First-principles data

Crystal & Symmetry & System & Theory & Remark & Substitution energy E_sub [eV] \\
\hline
stannite Cu2HgGeS4 & I-42m & Se substituting for S, 1 in 16 & SG4 & doubtful: it includes the strain energy of another functional's geometry & 0.19 \\